At the r2SCAN level, a (101)-oriented TaTmCa2O6 surface in Imm2 (remark: perhaps lowered by a distortion) shows a surface energy γ of 1.03 J m-2. At the HSE06+D3 level, La4Te2I3 in P-3m1 shows a computed energy gap of 0.00 eV. At the r²SCAN+rVV10 level, cesium hexachloroniobate(V) in C2/c shows a volume of 28.1 Å³/atom. At the r²SCAN+rVV10, from the optical spectrum level, BiSrSb in P2_1/m shows a Drude plasma energy ħω_p of 1.71 eV. According to AMSET without the carriers' screening of phonons (r²SCAN's bands fitted to HSE06's, with spin-orbit coupling), SrP2 in P2_1/c has an AMSET electron drift mobility at T = 600 K of 17 cm²/Vs, an n-type PF_max at 600 K calculated with AMSET of 4.4 μW/(cm K²), a Seebeck coefficient calculated with AMSET at 600 K and an electron concentration of 10¹⁹ cm⁻³ of -322 uV/K, a maximum n-type thermoelectric figure of merit at 600 K for an assumed κL of 0.22, a μe (AMSET, 600 K, second-best axis) of 11 cm²/Vs and a polar optical phonon scattering rate of electrons in the pure crystal at 600 K of 171.3 per ps. At the r2SCAN level, Tm3NdS6 in P2_1/m shows an enthalpy of formation of -2.42 eV/atom. At the r2SCAN level, SnZnAg6 in Pmm2 shows an enthalpy of formation of 0.02 eV/atom. According to strained cells' levels (r²SCAN, without spin-orbit coupling), HfSe2 in P-3m1 has a deformation potential E_def of the valence band of 3.1 eV.